- RhRu₇ [P6̄m2], under 10 GPa pressure: DFT-LDA density of states N(E) averaged over approximately EF ± 0.2 eV 1.390 states/eV per atom
- VNiSi [P6₃/mmc]: AM05 density of states N(E) averaged over approximately EF ± 0.2 eV 0.952 states/eV per atom, total-energy difference E − E_Pnma 78.64 meV/atom
- YAuZn₄ [F4̄3m]: WC density of states N(E) averaged over approximately EF ± 0.2 eV 0.537 states/eV per atom
- MoGa [R3̄m]: vdW-DF-C09 density of states N(E) averaged over approximately EF ± 0.2 eV 0.650 states/eV per atom, average vF 5.659 10⁵ m/s